Q: What does HSE06 ΔSCF on r²SCAN geometries give for the tungsten-fluorine pair (W_In–F_i) in ZnGaInO4 [P2/m] (Ga and Zn ordered in rows, charge +2, on the In site with 6 O at 2.17 to 2.23 Å, atom: O with 1 W at 1.75 Å, 1 Zn at 2.08 Å and 1 F at 2.24 Å, 1.8 Å from the defect) (remark: such values missed their lab check)?
A: The O 1s XPS chemical shift vs. the equivalent site in the defect-free crystal is 1.33 eV and the O 1s core-level binding energy shift relative to the average over O sites in the perfect crystal is 1.09 eV.

Q: What does r²SCAN ΔSCF give for an O atom (neighbours Zn at 1.88 Å (which has 3 O), Zn at 1.93 Å (5 O), Zn at 1.94 Å (4 O); 3.32 Å from the defect) at an O vacancy (charge 0; the missing O was bonded to 2 In and 2 Zn; nearest metals Zn at 1.7 Å, In at 2.0 Å, In at 2.1 Å, Zn at 2.4 Å and In at 3.2 Å) in a-In–Ga–Zn–O with cation ratio In:Ga:Zn = 1:1:2 (remark: not checked against measurements; a learned potential made the glass)?
A: The core-electron binding energy shift ΔCEBE of O 1s from the O mean in the defect-free film is -1.13 eV.

Q: What does HSE06 ΔSCF give for an O atom (bonded to 3 Zr at 2.08 to 2.31 Å; 5.2 Å from the defect's centre; 4.5 Å into the amorphous ZrO2 from the interface) at an O vacancy (charge +1; spin moment 1 μB; 1.7 Å into the amorphous ZrO2 from the interface) in a stack of ZrO2 on Al2O3 (both amorphous) (remark: atoms' shifts narrowly missed their lab check; one small model of the interface; the mean of any spin-split line; includes a wider rearrangement of the stack; the carrier is trapped on other atoms nearby)?
A: The O 1s CLS vs. mean BE inside defect-free a-ZrO2 is 0.26 eV.

Task: estimate the r²SCAN ΔSCF on r²SCAN+rVV10 geometries result for an O atom (in C4H9AlO; bonded to C and Al; accepting an H bond from O) of the adsorbed product of the step O-AlMe(OiPr)* + H → O-AlMe(OCMe2)* + H2 (earlier: AlMe2(OiPr) monomer binds at O-H and loses Me as CH4) on silanol-terminated SiO2 (α-cristobalite, (101) face) with 4.9 single ≡Si–OH sites per nm² (coverage = 0.61/nm2) (remark: not checked against measurements; the product may have lower forms).
Answer: ΔBE(O 1s) vs. O bonded to C and Al in AlMe2(OiPr)(g) 0.27 eV, initial-state part of the O 1s shift (relative to O bonded to C and Al in gaseous AlMe2(OiPr)) 0.88 eV and final-state (screening) part of the O 1s shift (relative to O bonded to C and Al in gaseous AlMe2(OiPr)) -0.61 eV